Computed values

According to HSE06, Mn2Pt5Zn(100) [Pbam] (d_slab = 10.9 Å) has a total magnetic moment per atom of 1.23 μB/atom. According to r2SCAN, MgGaAlO4 [C2/m] has a unit-cell parameter a of 9.341 Å, a cell parameter along the b axis of 2.825 Å and a cell parameter along the c axis of 9.498 Å. According to PBEsol, CaNi4Au8 [C2/m] has an electronic density of states near the Fermi level (within about 0.4 eV) of 0.759 states/eV per atom. According to BEEF-vdW, a neutral V_O center (site 2 of 2) in Zr2O [P-31m] (Zr-rich case, periodic cell with 27 atoms) (remark: doubtful: it includes the strain energy of another functional's geometry) has a defect formation enthalpy ΔH_f of -0.12 eV.